DFT results

Within r²SCAN, InAlSb2 (space group P3m1) is found to have an orientationally averaged effective hole mass (harmonic average) of 0.141 m0. ZrHf$_2$CN$_2$ (space group C2/m) (C2/m order) was studied in PBE, where its cell volume per atom equals 12.1 Å3/atom.